{"compound": "gas-phase dissociative electron attachment e⁻ + CrCp(NH2) → CrCp⁻ + NH2", "method": "CCSD(T)//ωB97X-D3(BJ)", "remark": "not checked against measurements", "thermodynamic threshold (T = 0 K) [eV]": 2.99}
{"compound": "the fourth transition state in the aqueous cleavage of the Si-O bond of SiF3-OSi(OH)3 (a cluster model of SiO2) by water", "system": "2 further explicit waters, in pure water, associative path; at this point: Si-O breaks", "method": "ωB97M-V/SMD//B3LYP-D4", "Wiberg bond order (WBO) of the silicon–oxygen bond to the leaving group": 0.26, "intrinsic atomic orbital (IAO) charge on the Si center [e]": 2.06, "IAO-derived partial atomic charge on the O being displaced [e]": -0.88}
{"compound": "VN", "space_group": "P-6m2", "system": "Ni migration by the vacancy mechanism, on V's site, paired with a vacancy of V, rich limits set by the pure elements or spontaneous vacancies, ignoring other compounds", "method": "PBEsol on r2SCAN geometries", "remark": "the same calculation in r2SCAN missed its lab check; diffusion in real samples may be far faster", "activation energy of diffusion with equilibrium vacancies, V-rich [eV]": 6.82, "activation energy of diffusion with equilibrium vacancies, N-rich [eV]": 4.06}
{"compound": "amorphous SiO2 with 4.1 OH per nm²", "system": "etch step (*O)3SiF + HF(g) → (*O)2SiF2 + *OH (HF breaking the Si-O back bond), at a site where one Si atom starts bonded to F at 1.58, O at 1.60, O at 1.61, O at 1.63 Å, 1.45 nm² cell", "method": "RPBE//r2SCAN+rVV10", "remark": "r2SCAN+rVV10 missed its lab check on barriers; one patch of a glass that a learned potential made; one site of one small amorphous model; the reference surface relaxed to a lower form; the surface is metastable, as it has a lower form", "activation energy from the adsorbed state [eV]": 1.33}
{"compound": "a-In2O3", "system": "O atom (bonded to 4 In; 3.42 Å from the defect) at interstitial H (charge -1; as a hydroxyl; nearest metals In at 2.3 Å, In at 2.6 Å, In at 2.7 Å, In at 2.9 Å and In at 3.0 Å)", "method": "DFT-r2SCAN", "remark": "not checked against measurements; a learned potential made the glass; metals trap two of the electrons, and in HSE06 such forms are almost never as stable as charge +1; includes a lasting rearrangement of the glass; without the cell's charged background, about 0.2 eV higher per unit of positive charge; with the core hole its sign may differ", "initial-state ΔBE(O 1s) vs. the O mean in the defect-free film [eV]": 0.25, "ΔEB(O 1s, initial state) with respect to the same site in the defect-free cell [eV]": -0.03}
{"compound": "iridium (100) surface, bare before adsorption, with 27.2 × 10¹⁴ F atoms/cm² adsorbed", "system": "surface area of 1.18 nm² per cell", "method": "r2SCAN+rVV10", "remark": "a rebuilt layer, which a real surface needn't reach; from a provisional projection", "mean ICOHP for F-Ir pairs where the added F binds to 2 Ir [eV]": -2.59, "mean F-Ir bond order (ICOBI) for added F bonded to 2 Ir": 0.30}
{"compound": "gas-phase dissociative ionization e⁻ + Fe(acac)3 → Fe(acac)2 + acac⁺ (rearranged) + 2 e⁻", "system": "acac: acetylacetonato", "method": "PBE0-D3(BJ)//ωB97X-D3(BJ)", "remark": "not checked against measurements", "thermodynamic threshold (T = 0 K) [eV]": 10.45}
{"compound": "cubic equiatomic iron-cobalt (CoFe)", "space_group": "Pm-3m", "system": "(110)[001] shear loading, all other σij = 0", "method": "DFT-PBEsol", "lowest Christoffel eigenvalue ρv² over all propagation directions at 14% shear strain [GPa]": 26.5, "lowest Christoffel eigenvalue ρv² over all propagation directions at 17.5% shear strain [GPa]": 13.7}
{"compound": "dissociative ionization of gaseous TiF4(AsH3) into TiF3(AsH3) + F⁺ + 2 e⁻ by electron impact", "method": "CCSD(T)//ωB97X-D3(BJ)", "remark": "not checked against measurements; some of this molecule's thresholds have a large triples correction", "thermodynamic threshold (T = 0 K) [eV]": 22.93}
{"compound": "ZB gallium(III) arsenide", "system": "Si_{As}-Va_{Ga}, charge -1, spin 1/2, about Cs symmetry, nucleus: Ga with 4 As at 2.45 to 2.47 Å, 2.46 Å from the atom with the most spin, mean of 2 alike", "method": "DFT-HSE06", "remark": "this charge is never the stable one; the isotropic part lacks core polarization", "A_iso(⁶⁹Ga) [MHz]": -41.1, "b(⁶⁹Ga) (axial hf term, A∥ = a + 2b) [MHz]": 5.67}
{"compound": "TiN(111) slab capped by a complete layer of NH in place of the next N plane", "system": "O atom (bonded to 2 O, and to Ti of the surface) of intact adsorbed O3, surface coverage 1.08 nm⁻²", "method": "PBEsol ΔSCF on r2SCAN+rVV10 geometries", "remark": "its lab check passed, but had no case like this; an idealized termination; at best metastable, as a reacted form is lower; a bond of the surface opens", "O 1s binding energy (referenced to the Fermi level, calibrated to one measured line) [eV]": 534.12}
{"compound": "post-reactive complex for ZrF4 + SiH2I2 → ZrF3I + SiH2FI (ligand exchange, gas phase)", "system": "total electron spin 0", "method": "PBE0-D3(BJ)//ωB97X-D3(BJ)", "remark": "not checked against measurements", "enthalpy relative to the separated reactants at 298 K [kJ/mol]": -40.3}
{"compound": "gaseous TeCl(OSiMe3)", "system": "name: chloro(trimethylsiloxo)tellurium", "method": "ωB97X-D3(BJ)", "distance between the tellurium and chlorine atoms [Å]": 2.322, "distance between the tellurium and oxygen atoms [Å]": 1.921, "bond angle ∠(Cl–Te–O) [°]": 98}
{"compound": "monoclinic HfO2", "space_group": "P21/c", "system": "Y on Hf's site next to interstitial H, net spin 1 μB at charge -1 and 0 μB at charge -2, in a metastable form at charge -1", "method": "HISS", "remark": "one charge is never the lowest (negative U); the pair isn't bound at some charges; such barriers missed their lab check, and real ones can be far lower", "classical electron-capture energy barrier from the crossing of the configuration-coordinate curves, initial charge -1 [eV]": 0.17, "electron capture barrier from Marcus theory (initial charge state -1) [eV]": 0.16}
{"compound": "α-aluminium oxide", "system": "Hf_{Al}-Zn_{Al}, spin-1/2 center with charge -1 and roughly C1 symmetry", "method": "DFT-HSE06", "total spin-up minus spin-down population of the Al atoms [electrons]": 0.04, "total spin-up minus spin-down population of the Hf atoms [electrons]": 0.65, "total spin-up minus spin-down population of the O atoms [electrons]": 0.30, "total spin-up minus spin-down population of the Zn atoms [electrons]": 0.01}
{"compound": "CH3CCHCCH2 adsorbed on the Al/Cu-terminated (101) surface of θ-CuAl2", "method": "RPBE//rev-vdW-DF2", "remark": "the same calculation in rev-vdW-DF2 missed its lab check", "formation energy relative to CH4(g) and H2(g) [eV]": 6.75}
{"compound": "diamond cubic silicon", "space_group": "Fd-3m", "system": "Zn_{Si}-C_{i}, spin state with total moment 0 μB for defect charge 0 and 1 μB for defect charge -1, metastable form of the defect at charge -1", "method": "DD-r2SCAN", "remark": "it has rearranged away from the named sites; the same atoms are lower as another defect", "charge-state transition level (0/-) referenced to the VBM [eV]": 1.13, "charge-state transition level (0/-) under the CBM [eV]": 0.02}
{"compound": "the reaction HCOOH* → HCOO* + H* on Rh(211) precovered with 2.8 CH2CHCH2 per nm²", "system": "1.07 nm² cell", "method": "harmonic transition-state theory on optB88-vdW//rev-vdW-DF2", "remark": "the same calculation in rev-vdW-DF2 missed its lab check on clean surfaces' barriers; any barrier to entering the layer is left out", "log10 γ (reaction probability per gas-phase collision with the surface, no blocking by the layer, 300 °C)": 0.0}
{"compound": "clean GaAs(001)-(2×4)β2", "system": "neutral Sn atom on Ga's site, A = 2.55 nm² per surface cell", "method": "r2SCAN+rVV10", "remark": "the reference has a trapped carrier, so it depends on that one's depth", "mean length of the Sn atom's bonds to the host (in the second atomic layer (a fourfold site)) [Å]": 2.65, "mean length of the Sn atom's bonds to the host (in the second atomic layer (a threefold site)) [Å]": 2.66, "mean length of the Sn atom's bonds to the host in the fourth atomic layer [Å]": 2.73, "average Sn–host bond length for Sn in the sixth atomic layer [Å]": 2.61}
{"compound": "O/Ru(0001) at θ = 1/4 ML, hcp hollow sites, (2×2)", "system": "band of the umbrella of CH3 bonded to Si (3 modes per cell) at the reacting site after the step SiMe3(NMe2) → SiMe3* + NMe2*, in-plane cell area of 1.0 nm²", "method": "rev-vdW-DF2", "remark": "not checked against measurements; the product may have lower forms", "absolute IR intensity A per cell (E-field perpendicular to the surface) [km/mol]": 4.5}
{"compound": "w-aluminum nitride", "system": "Pd_{Al} defect, total magnetic moment 2 μB for q = -1 and 1 μB for q = -2", "method": "DD-r2SCAN", "remark": "such values missed their lab check", "emission FWHM at 0 K for electron capture in charge state -1 [eV]": 0.48, "emission FWHM at 0 K for hole capture in charge state -2 [eV]": 0.49}
{"compound": "hexagonal lanthanum(III) oxide", "space_group": "P-3m1", "system": "Hf_{La}-O_{i}, charge +2, spin 1/2, about C1 symmetry, nucleus: La with 7 O at 2.32 to 2.73 Å, 2.65 Å from the atom with the most spin", "method": "PBEsol on HSE06 geometries", "remark": "the isotropic part lacks core polarization", "isotropic HFCC for lanthanum-139 [MHz]": -1.77, "anisotropic ¹³⁹La hyperfine coupling constant b (A∥ = a + 2b) [MHz]": 18.5}
{"compound": "wurtzite zinc(II) oxide", "system": "Co_{Zn} defect, neutral defect with 3 unpaired electrons", "method": "DFT-r2SCAN", "minimum principal value of the onsite force-constant tensor Φii of the cobalt atom [eV/Å²]": 10.9, "intermediate principal on-site spring constant k_mid of cobalt [eV/Å²]": 11.7, "largest eigenvalue of the on-site force-constant matrix of Co [eV/Å²]": 11.7}
{"compound": "Bi/Fe(100) (single adatom)", "method": "r2SCAN+rVV10", "remark": "this method missed its lab check on barriers", "adatom migration barrier for hopping in the most favorable direction [eV]": 1.008, "surface exchange barrier [eV]": 1.461}